DFT results

amorphous In-Ga-Zn oxide (In:Ga:Zn = 2:1:3), In atom (bonded to 5 O at 2.09 to 2.19 Å), defect-free, quenched sample 7 / HSE06 on r2SCAN geometries (remark: such values missed their lab check, which had only other elements; a learned potential made the glass) / quadrupole coupling C_Q of ¹¹⁵In: 156 MHz
wurtzite gallium mononitride, boron–lithium complex (B_Ga–Li_Ga), spin magnetic moments of 1 and 0 μB in charge states -1 and -2, respectively / DD-r2SCAN (remark: such values missed their lab check) / emission width at 0 K (electron capture at charge -1): 0.50 eV / emission width at 0 K (hole capture at charge -2): 0.41 eV